Computed values

G0W0 from r2SCAN gives platinum digermanide (Pnnm, orthorhombic) a G0W0 electron lifetime at 2 eV of 10.5 fs, a G0W0 electron inelastic scattering length at 2 eV of 8.4 nm, a G0W0 electron inelastic scattering length at 5 eV of 2.6 nm, a G0W0 hole lifetime at 2 eV of 5.9 fs and a hole IMFP at 2 eV (G0W0) of 2.9 nm.
Meep, on r2SCAN with the gap of HSE06 gives SnBi2S4 (Pnma, orthorhombic) an extinction ratio of the wire-grid polariser at a wavelength of 365 nm of 64.7 dB and a pass-axis transmittance of the wire grid at 365 nm of 57 %.
r2SCAN+U gives In2ScCu3O6 (P63/mcm, hexagonal) a volume per atom of 13.4 Å³/atom.
r²SCAN predicts that Sr2AlSn3 (P3m1) has an E_f of -0.53 eV per atom.
derived from AMSET without the carriers' screening of phonons (r2SCAN's bands fitted to HSE06's, with spin-orbit coupling), and from the phonons' Boltzmann equation (r2SCAN+rVV10) predicts that CaPb4Se5 (P4/nmm) has a maximum p-type thermoelectric figure of merit at 600 K (κ_L scaled from 300 K) of 0.63.
PBEsol predicts that a (100)-oriented Cu3La3P4 surface (I-43d, cubic) (remark: may be polar) has an E_surf of 0.97 J/m2.
r²SCAN predicts that Li18ZnNi3Mn4(CO3)8F18 (P-1) (remark: the magnetic order is undecided) has a largest local moment of 4.23 μB, a saturation magnetization of 0.03 T and an energy gain of the FM state over the most stable alternative spin configuration of -11 meV per magnetic atom.
r2SCAN's bands fitted to HSE06's (with spin-orbit coupling) gives IrPTe (P213) (temperature: 600, bands: hse06, doping: 21) a signed HSE06+SOC energy gap of the underlying bands (negative = overlap) of 1.45 eV.
Ziman's formula (on r2SCAN's electron-phonon coupling, with PBEsol's spin-orbit correction) gives ZnPt2Sc (I4/mmm, tetragonal) (spin-orbit: if heavy) a phonon-limited TCR at 300 K (r2SCAN, including any SOC correction) of 0.358 % per K.
r²SCAN predicts that Lu2Sc3O7 (C2/m) has a G of 106 GPa and a Young's modulus of 268 GPa.
r2SCAN+rVV10 gives CuIrSb (P63/mmc, hexagonal) a net magnetic moment μ of 0.00 μ_B/atom.
r²SCAN gives a (310)-oriented gamma-tellurium dioxide surface (P212121, orthorhombic) an E_surf of 0.41 J/m2.
Boltzmann equation in PET-MAD, on a structure that the potential relaxed and DFT didn't predicts that V2GaKO7 (P21/c, monoclinic) (temperature: 300) has a κ_C/(κ_P + κ_C) at 300 K (phonon BTE, ML potential) of 64.03 %, a MLIP-BTE ratio of four-phonon to total scattering for heat-conducting modes at T = 300 K of 19.3 %, a cutoff MFP giving half of the total lattice thermal conductivity at 300 K by the BTE with a machine-learned force field of 1.0 nm, a lattice thermal conductivity along the a axis at 300 K from the Boltzmann transport equation with a machine learning interatomic potential of 0.96 W m-1 K-1, a bb component of the lattice thermal conductivity tensor at 300 K (BTE with MLIP force constants) of 0.95 W m-1 K-1 and a κ_L along c at 300 K (MLIP-BTE) of 1.42 W m-1 K-1.
PBEsol gives ordered Zr0.5Ti0.5N (R-3m, rhombohedral) a G of 171 GPa and a Young's modulus of 425 GPa.
r²SCAN gives Co3ScO6 (C2/m) a net magnetic moment μ of 0.00 μ_B/atom.
r²SCAN gives HgTi5B8 (R-3m, rhombohedral) a volume per atom of 10.0 Å³/atom.